First-principles data

* rhombohedral Al1 In2 O6 Sc1 [R3]: SevenNet-l3i5+D3(BJ) (machine-learned potential) lowest optical phonon at the zone centre (negative if imaginary) 142.4 cm⁻¹
* rhombohedral Hf1 N4 Zr3 [R-3m]: PET-OMat-S (machine-learned potential) lowest optical phonon at the zone centre (negative if imaginary) 97.26 cm⁻¹
* tetragonal In1 O4 V1 [I4_1/amd]: PBEsol lowest optical phonon at the zone centre (negative if imaginary) 34.57 cm⁻¹, mean electronic relative permittivity 4.838, long-wavelength refractive index (mean over directions) 2.200, birefringence (extraordinary less ordinary index) 0.143
* Co3Ag3Al2 [Fmmm]: EAM (force field) lowest optical phonon at the zone centre (negative if imaginary) 63.62 cm⁻¹
* rhombohedral S1 Sb2 Se1 Te1 [R3m], (0001) biaxial strain, ε = -2.25%: PET-MAD-S 1.6+D3(BJ) (machine-learned potential) lowest optical phonon at the zone centre (negative if imaginary) 43.75 cm⁻¹
* PtSTe [R3m]: r2SCAN+rVV10 lowest optical phonon at the zone centre (negative if imaginary) 90.92 cm⁻¹
* orthorhombic Cu1 Mg1 O2 [Pmn2_1]: SevenNet-0 (machine-learned potential) lowest optical phonon at the zone centre (negative if imaginary) 65.95 cm⁻¹
* Ru2RhPt [P3m1]: SevenNet-0 (machine-learned potential) lowest optical phonon at the zone centre (negative if imaginary) 30.16 cm⁻¹
* tetragonal Cd1 S2 Zn1 [P-4m2], under uniaxial strain of -3% in the [100] direction: MACE-MPA-0 (machine-learned potential) lowest optical phonon at the zone centre (negative if imaginary) 65.40 cm⁻¹
* rhombohedral As1 I1 Mg2 [R3m], (0001) biaxial strain, ε = +1.5%: LDA lowest optical phonon at the zone centre (negative if imaginary) 39.25 cm⁻¹
* trigonal Cl2 I1 Na3 [P-3m1], (0001) biaxial strain, ε = +2.4%: PET-MAD-S 1.6 (machine-learned potential) lowest optical phonon at the zone centre (negative if imaginary) 64.20 cm⁻¹
* tetragonal Mg2 S1 Se1 [P4/mmm], under uniaxial strain of -0.75% in the [110] direction: r2SCAN lowest optical phonon at the zone centre (negative if imaginary) 105.1 cm⁻¹
* tetragonal Al4 Co1 Ir1 [P4/mmm]: MACE-MPA-0 (machine-learned potential) lowest optical phonon at the zone centre (negative if imaginary) 114.0 cm⁻¹
* rhombohedral Mg2 Se1 Te1 [R3m]: PBEsol lowest optical phonon at the zone centre (negative if imaginary) 44.06 cm⁻¹
* rhombohedral Co3 Ir1 Si4 [R3], (0001) biaxial strain, ε = -2%: GFN1-xTB (tight binding) lowest optical phonon at the zone centre (negative if imaginary) 122.9 cm⁻¹
* monoclinic Ge1 Pt8 Si7 [Pm]: SevenNet-0 (machine-learned potential) lowest optical phonon at the zone centre (negative if imaginary) -28.22 cm⁻¹